Simulation summary

formula  space group  case  functional  remark  VBM depth below vacuum [eV]
AgTeI  C2/m  (010) surface, 4.2 Å film  SOGGA  -  5.14
ordered W0.4Mo0.6SSe  Cm  2D form, 2-layer stack  optB88-vdW  doubtful  5.49